dissociative electron ionisation of an isolated FeOBr2 molecule into FeBr2⁺, atomic oxygen and 2 outgoing electrons; PBE0-D3(BJ)//ωB97X-D3(BJ) (remark: not checked against measurements; the double hybrid and the other functionals disagree); thermochemical threshold energy at 0 K 11.87 eV
gas-phase dissociative ionization e⁻ + GeCl(NMe2) → GeCl⁺ + NMe2 + 2 e⁻; r²SCAN-D4//ωB97X-D3(BJ) (remark: not checked against measurements); thermochemical threshold energy at 0 K 10.65 eV
the gas-phase dissociative electron attachment e⁻ + SiMeF2 → SiF2 + CH3⁻; r²SCAN-D4//ωB97X-D3(BJ) (remark: not checked against measurements); thermochemical threshold energy at 0 K 2.07 eV
gas-phase dissociative ionization e⁻ + ZnMe2(PH3) → ZnMe2⁺ + PH3 + 2 e⁻; r²SCAN-D4//ωB97X-D3(BJ) (remark: not checked against measurements); thermochemical threshold energy at 0 K 8.83 eV